DFT results

Task: estimate the DFT-r2SCAN result for Cr2 F6 Li1 in #7.
Answer: largest atomic moment 3.02 μB, magnetisation 0.81 T and lead of parallel spins over the best other order 7 meV per magnetic atom